Computed values

compound	symmetry	case	functional	remark	result
PtPdTe2S2	Pm	-	r²SCAN+D3(BJ)	-	electronic DOS in a window of about ±0.2 eV centered on the Fermi energy 0.138 states/eV per atom
Ca2Cd2O3S	P4/mmm	-	PBE+D3	doubtful	electronic DOS in a window of about ±0.2 eV centered on the Fermi energy 0.011 states/eV per atom
LuCoTeSe	P3m1, #156	-	LDA	-	electronic DOS in a window of about ±0.2 eV centered on the Fermi energy 0.713 states/eV per atom; avg. Fermi velocity v<sub>F</sub> 3.331 10⁵ m/s
ordered AlW<sub>0.5</sub>Mo<sub>0.5</sub>	C2/m, #12	biaxially strained by +2% in the (001) plane	rev-vdW-DF2	-	electronic DOS in a window of about ±0.2 eV centered on the Fermi energy 0.519 states/eV per atom; avg. Fermi velocity v<sub>F</sub> 6.179 10⁵ m/s
InGaAsBi	Pmm2, #25	same cell size and shape as InGaAsSb	r²SCAN+rVV10	doubtful	electronic DOS in a window of about ±0.2 eV centered on the Fermi energy 0.036 states/eV per atom
AuCuSn8	C222	-	LDA	doubtful	electronic DOS in a window of about ±0.2 eV centered on the Fermi energy 0.445 states/eV per atom
AgIn2	I4/mmm	at 2 GPa	PBE	-	electronic DOS in a window of about ±0.2 eV centered on the Fermi energy 0.425 states/eV per atom; avg. Fermi velocity v<sub>F</sub> 11.59 10⁵ m/s
hcp Zr	-	-	vdW-DF2	-	electronic DOS in a window of about ±0.2 eV centered on the Fermi energy 1.066 states/eV per atom
Ge<sub>3</sub>C	C2/m, #12	(010) plane strained biaxially by +2%, remaining dimensions unchanged	r²SCAN+rVV10	-	electronic DOS in a window of about ±0.2 eV centered on the Fermi energy 0.054 states/eV per atom
La<sub>2</sub>RuAlO<sub>6</sub>	P4/mmm, #123	-	PBEsol	-	electronic DOS in a window of about ±0.2 eV centered on the Fermi energy 0.339 states/eV per atom; spin polarization near E<sub>F</sub> -10.43 %
Ru<sub>4</sub>Co	R-3m, #166	biaxially strained by +2.4% in the (0001) plane	PBE	-	electronic DOS in a window of about ±0.2 eV centered on the Fermi energy 1.345 states/eV per atom; spin polarization near E<sub>F</sub> -9.10 %; maximum local spin moment 1.591 μB; strain energy 28.19 meV per atom; avg. in-plane stress (+ = tension) 13.24 GPa
CdPbS<sub>2</sub>	P4/mmm, #123	at a pressure of 4 GPa	r2SCAN	-	electronic DOS in a window of about ±0.2 eV centered on the Fermi energy 0.101 states/eV per atom
GeWS<sub>3</sub>Se	P3m1, #156	-	rev-vdW-DF2	-	electronic DOS in a window of about ±0.2 eV centered on the Fermi energy 0.346 states/eV per atom
HfTiN2	Pmmn	-	r2SCAN	-	electronic DOS in a window of about ±0.2 eV centered on the Fermi energy 0.361 states/eV per atom
CaBe2Ge2-type SrPt<sub>2</sub>As<sub>2</sub>	-	+0.75% [100] uniaxial strain	PBE	doubtful: the k-mesh, or the interpolation on it, may be too coarse	electronic DOS in a window of about ±0.2 eV centered on the Fermi energy 0.621 states/eV per atom
Ta	Im-3m, #229	-	TPSS	-	electronic DOS in a window of about ±0.2 eV centered on the Fermi energy 1.351 states/eV per atom; avg. Fermi velocity v<sub>F</sub> 5.886 10⁵ m/s